First-principles data

orthorhombic MoAg2BaS4 [I222]
functional: HSE06
remark: not the ground state
magnetic moment: 0.25 μ_B/atom

cubic ZnFeRuTa [F-43m]
functional: PBEsol
magnetic moment: 0.17 μ_B/atom

monoclinic MnBaSO [P21/m], (010) in-plane biaxial strain of +2%, no out-of-plane cell relaxation
functional: AK13
magnetic moment: 0.00 μ_B/atom

tetragonal MnFr2I2Cl4 [I4/mmm], (001) in-plane biaxial strain of +1%, no out-of-plane cell relaxation
functional: HSE06
magnetic moment: 0.33 μ_B/atom

triclinic CuGeF6 [P-1]
functional: PBEsol+SOC
magnetic moment: 0.12 μ_B/atom

antiperovskite Co4N, +3% biaxial strain parallel to (111)
functional: r2SCAN
magnetic moment: 1.36 μ_B/atom

trigonal ReVS3Te [P3m1], constrained to the MoReS3Te lattice
functional: LDA
magnetic moment: 0.00 μ_B/atom

cubic NiMn2Cr [Fm-3m], +2.4% biaxial strain parallel to (001)
functional: optPBE-vdW
remark: doubtful
magnetic moment: 1.06 μ_B/atom

tetragonal CoCu2Ba2O2S2 [I4/mmm], P = 6 GPa
functional: HSE06
magnetic moment: 0.30 μ_B/atom

Cu2GaFeTe4 [I-4]
functional: PBEsol
magnetic moment: 0.45 μ_B/atom

L10 IrMn [P4/mmm], +1.8% shear strain between [110] and [001]
functional: r2SCAN
magnetic moment: 0.00 μ_B/atom

tetragonal In6TiHfSc4 [I4/mmm], +1.5% biaxial strain parallel to (001)
functional: PBEsol
remark: doubtful: two programs disagree under PBEsol
magnetic moment: 0.13 μ_B/atom

SnGeMo2O8 [Imm2]
functional: optB86b-vdW
remark: not the ground state
magnetic moment: 0.31 μ_B/atom

trigonal MoTaS3Te [P3m1], -1% biaxial strain parallel to (0001)
functional: LDA
magnetic moment: 0.00 μ_B/atom

Fe2PtPd [P4/mmm]
functional: r2SCAN+rVV10
magnetic moment: 1.77 μ_B/atom

CaMn2P2 [P-3m1]
functional: HISS
magnetic moment: 2.00 μ_B/atom

Mg3VO4 [P2/c], -3.6% biaxial strain in the (100) plane
functional: r2SCAN+rVV10
magnetic moment: 0.00 μ_B/atom

orthorhombic Au5Co [Cmmm]
functional: r2SCAN
remark: not the ground state
magnetic moment: 0.33 μ_B/atom

orthorhombic Al3Co6CrV2 [Immm]
functional: r2SCAN
magnetic moment: 0.58 μ_B/atom

Ni4N [Pm-3m], +1.2% biaxial strain in the (001) plane
functional: WC
magnetic moment: 0.28 μ_B/atom

hexagonal Ni5Mn [P-6m2]
functional: OFR2
magnetic moment: 0.78 μ_B/atom

Co2Fe3 [C2/m], -1.2% biaxial strain in the (001) plane
functional: N12
magnetic moment: 2.16 μ_B/atom

monoclinic V4I5Br3 [Cm]
functional: BEEF-vdW
remark: not the ground state
magnetic moment: 1.00 μ_B/atom

tetragonal CuAlTi2 [P4/mmm], constrained to the Ti2AlAg lattice
functional: HSE12
magnetic moment: 0.51 μ_B/atom